DFT results

Compound & Space group & System & Method & Remark & Largest shift of a host atom [Å] \\
\hline
Ti3Ag3S8 & R-3m & neutral Ti interstitial, 28-atom cell & DFT-r2SCAN & - & 1.051 \\
trigonal GaSc3Zn2 & P-3m1, no. 164 & neutral nitrogen interstitial defect, 36-atom simulation cell & DFT-r2SCAN & - & 0.353 \\
tetragonal Ca4SSb2 & I-42d, no. 122 & neutral hydrogen interstitial defect, 28-atom simulation cell & DFT-r2SCAN & - & 0.358 \\
cubic B12CaSn & Fm-3m, no. 225 & neutral tin self-interstitial, 56-atom simulation cell & DFT-r2SCAN & - & 1.270 \\
tetragonal Al3Pt12Ta & P4/mmm, no. 123 & neutral boron interstitial defect, 32-atom simulation cell & DFT-r2SCAN & - & 0.408 \\
tetragonal AuNPtSr2 & P4/mmm, no. 123 & neutral vacancy on the strontium sublattice, 30-atom simulation cell & DFT-r2SCAN & - & 0.243 \\
K2NaAg3C6N6 & P-31m & neutral K interstitial, 54-atom cell & DFT-PBEsol & - & 0.295 \\
weberite CrF7Na2Ni & - & neutral vacancy on the fluorine sublattice (next to 1 Cr), 44-atom simulation cell & DFT-r2SCAN & not the ground state & 0.370 \\
orthorhombic Ca4MgS5 & Immm, no. 71 & neutral calcium self-interstitial, 30-atom simulation cell & DFT-r2SCAN & - & 2.397 \\
trigonal Ba3NbO9Sc2 & P-3m1, no. 164 & neutral hydrogen interstitial defect, 30-atom simulation cell & DFT-PBEsol & - & 0.325 \\
tetragonal CCr2LaSi2 & P4/mmm, no. 123 & neutral oxygen interstitial defect, 24-atom simulation cell & DFT-r2SCAN & - & 0.148 \\
orthorhombic Al3As4Ga2Sb & Imm2, no. 44 & neutral hydrogen interstitial defect, 30-atom simulation cell & DFT-r2SCAN & - & 0.307 \\